stishovite (SiO2) in P42/mnm, (100) surface, 6.4 Å film by DFT-PBE → surface energy σ 1.0 J m-2 [experiment: SiO2 (amorphous): mean surface energy = 0.26 J/m² (siloxane (Si-O-Si) surface)]
ordered ThAs₀.₇₅P₀.₂₅ in #229 by DFT-r2SCAN → average volume per atom 24 Å³/atom
PrNi₂B₂C (1 0 0) surface in #139, slab thickness = 7.2 Å by DFT-PBEsol → work function φ 3.9 eV
NiB (nickel monoboride) in #62 by DFT-PBEsol → mass per unit volume 7.332 g/cm3, mean distance to the closest neighbouring atom 1.947 angstrom, unit-cell parameter a 5.421 angstrom, b-axis lattice constant 2.959 angstrom, length of lattice vector c 3.925 angstrom, Ni–neighbour distance averaged over the 7 closest atoms 2.135 angstrom [experiment: NiB (CrB type, Cmcm): density = 7.13 g/cm³]